Computed values

Compound  Space group  System  Method  Remark  Result  experiment
ordered SnGe₁.₅Si₀.₅N₄  Imm2  Bi_Ge (4-fold site), 1 out of 6  HSE06  doubtful  total magnetic moment per cell 0.000 μ_B; maximum spin magnetic moment on a single atom 0.000 μ_B  -
Ti₄GeC₂Bi  P6̄m2  neutral Bi_Ti (site 2 of 2), 32 atoms per supercell  r2SCAN  -  average outward displacement of the defect's nearest neighbors 0.146 angstrom; displacement d_max of the most displaced host atom 0.317 angstrom  -
intermetallic MnFe₃(0001) surface  P6₃/mmc  5.8-Å-thick slab  r2SCAN  -  DOS within ~0.2 eV of EF 0.746 states/eV per atom; spin polarisation of the electronic states near the Fermi level -69.47 %; maximum spin magnetic moment on a single atom 3.976 μ_B  -
VNbCSn  P3̄m1  Mo_V, 1 out of 8  r2SCAN  -  DOS within ~0.4 eV of EF 0.599 states/eV per atom  -
Mg4Co  C2/c  (001) surface, 3.9 Å film  HSE06  -  net magnetization 0.31 Bohr magnetons per atom  -
ordered Mg₀.₂Cd₀.₆Hg₀.₂Te(010) surface  Cm  6.9-Å-thick slab  PET-OMat-S (machine-learned potential)  -  surface energy 0.21 J/m²  -
GeP  -  Se_P in a sheet, 1 out of 24  r2SCAN  -  ΔE_sub 0.68 eV  -
intermetallic Zr₄NiGa  I422  Zn_Ni, 1 out of 4  HSE06  -  DOS within ~0.4 eV of EF 0.825 states/eV per atom  -
lanthanum titanium nitride (La₃Ti₂N₆)  I4/mmm  -  SevenNet-0 (machine-learned potential)  -  atomic volume 14.7 Å³ per atom  -
intermetallic Ta₂MnFe(110) surface  Fm3̄m  4.3-Å-thick slab  r2SCAN  -  average nearest-neighbour interatomic distance 2.490 angstrom; slab thickness d between the centres of the outermost atoms 2.224 angstrom; separation of the closest pair of atoms 2.447 angstrom  -
sodium lanthanum tantalum oxide (NaLa₂TaO₆)  R3  -  HSE06  -  calculated largest gap near EF 5.877 eV; calculated energy separation between the highest filled and lowest empty states 5.877 eV  -
calcium iridium oxide (Ca₄IrO₆)  R3̄c  Al_Ir, 1 out of 4  PBEsol  -  total magnetic moment per cell 4 μ_B; maximum spin magnetic moment on a single atom 0.648 μ_B  -
Eu2O2S  P-3m1  (10-11) surface, 8.9 Å film  HISS  doubtful: it includes the strain energy of another functional's geometry  surface energy 1.74 J/m²  -
zirconium tantalum molybdenum carbide (Zr₂Ta₂MoC₅)  Cm  B_C (next to 6 Ta), 1 out of 15  HSE06  -  DOS within ~0.4 eV of EF 0.228 states/eV per atom  -
Mg5Sn2  Ibam  (010) surface, 14.1 Å film  BLYP  doubtful: it includes the strain energy of another functional's geometry  surface energy 0.23 J/m²  -
Pd7Au6Sn3  P4/mmm  neutral Au-on-Sn antisite (next to 4 Au and 8 Pd), 32-atom cell  PBEsol  -  DOS within ~0.4 eV of EF 0.326 states/eV per atom  -
nickel boride (Ni₃B)  I4̄  -  SOGGA  doubtful: it includes the strain energy of another functional's geometry  enthalpy of formation -0.29 eV per atom  Ni3B (orthorhombic, Pnma): formation enthalpy -88.9 kJ/mol (298 K)
intermetallic SrAg₂GaSn(010) surface  Imm2  4.5-Å-thick slab  PBEsol  -  workfunction 3.62 eV  -
SiGe₂  C222₁  -  r2SCAN  -  enthalpy of formation 0.20 eV per atom  -
plutonium iridium silicide (PuIr₂Si₂)  P4/nmm  (100) facet, 6.1-Å-thick slab  PBEsol  not the ground state  workfunction 4.22 eV  -
zirconium vanadium oxide (ZrV₂O₇)  Pa3̄  As_O (next to 1 V), 1 out of 28  PBEsol  doubtful  calculated largest gap near EF 0.970 eV  undoped ZrV2O7 (Pa-3): optical gap 2.05 eV (ceramic, 298 K, UV-vis absorption)
rubidium telluride (Rb₂Te₅)  C2/m  (110) facet, 13.5-Å-thick slab  PBEsol  -  ionization potential 3.66 eV  -
copper tin arsenide (CuSn₂As₃)  Cc  (010) facet, 12.4-Å-thick slab  PBEsol  -  workfunction 4.52 eV  -
Y2InN  Cmcm  -  HISS  -  DOS within ~0.2 eV of EF 0.613 states/eV per atom  -